Compound; Case; Theory; Remark; Arrhenius parameter Ea for the forward rate constant at 250 °C [eV]; Decadic logarithm of the rate constant for the forward step in s⁻¹ at 250 °C; log10 of the back-reaction rate constant in s⁻¹ at 250 °C; Arrhenius desorption energy E_des of the gaseous product, T = 250 °C [eV]; log10 of the desorption rate constant of the gaseous product in s⁻¹ at 250 °C
amorphous Al2O3 with 7.2 OH per nm²; "reaction C5H9O2* + H* → tBuCOOH at a full inhibitor layer of pivalic acid (bound by tBuCOOH + OH* → C5H9O2* + H2O; 3.6 per nm²), 1.11 nm² cell"; transition-state theory on optB88-vdW//r2SCAN+rVV10; "r2SCAN+rVV10 missed its lab check on layers' densities and losses; one patch of a glass that a learned potential made; the slab has a lower form"; 0.78; 6.0; 8.8; 1.24; 6.3